Formula & Symmetry & Functional & ΔE$_{mix}$ vs. Cmcm RbCuO$_{2}$ and Cmcm RbAuO$_{2}$ [meV per atom] \\
\hline
Rb$_{2}$CuAuO$_{4}$ & Amm2, orthorhombic & HSE06 & 11.36 \\